First-principles data

An In atom (neighbours O at 2.13, 2.17, 2.20 and 2.32 Å; nearest metal Zn at 2.97 Å; 2.26 Å from the defect) with the most spin in its sphere at an O vacancy (charge +1; the missing O was bonded to 2 In, 1 Ga and 1 Zn; nearest metals Zn at 2.2 Å, In at 2.3 Å, In at 2.3 Å, Ga at 2.5 Å and Zn at 3.3 Å) in amorphous InGaZnO₄ (a-InGaZnO₄) was studied in LAK on r2SCAN geometries (remark: a learned potential made the glass; the structure isn't a minimum in HSE06; it may ionize in a larger cell; this form is never the stable one in HSE06), where its net s spin on the atom (in its PAW sphere) equals 0.160 electrons, its net p spin on the atom (in its PAW sphere) equals 0.083 electrons and its net d spin on the atom (in its PAW sphere) equals -0.003 electrons.

Within r2SCAN+rVV10, the TiBr₄ adsorption complex on OH-covered amorphous SiO₂, with 4.1 OH groups/nm² (coverage 0.69 per nm², intact) (remark: one small patch, and a learned potential made the glass; the surface is metastable, as it has a lower form) is found to have a deformation energy of the surface of 0.04 eV, a deformation energy of the adsorbate of 0.01 eV, an interaction energy of the deformed adsorbate and surface of -0.76 eV, a nonlocal dispersion term of the adsorption energy of -0.48 eV, a zero-point energy change on adsorption of 0.01 eV and a highest harmonic wavenumber of the adsorbate of 406 cm-1.